Within r²SCAN+rVV10, a surface N atom (bonded to 3 Ga, and to Cl of the adsorbate; level with the adsorbate-free surface's top heavy atom) beside reacted Cl2 (split into Cl (on N) and Cl (on Ga)) on bare GaN(10-10) (coverage 1.01 per nm²) (remark: other products may be lower) is found to have a smallest bonded N–Ga distance of 1.97 Å, a d_max(N–Ga) of 2.00 Å and a d(N–Cl_ads) of 1.78 Å.